DFT results

Within rev-vdW-DF2, interstitial F at the coincidence interface of B20 CoSi(001) with two sheets of graphene (one solute per 0.77 nm² of interface, 4:15 surface-cell match, rotation angle 15°, graphene under 0.8% and -3% in-plane strain) (remark: not checked against measurements; an idealized interface, with no sites tried inside the graphene; the interface was relaxed in a higher electronic state) is found to have a segregation energy from an interstitial site in bulk CoSi (negative if bound) (most stable site) of -5.37 eV.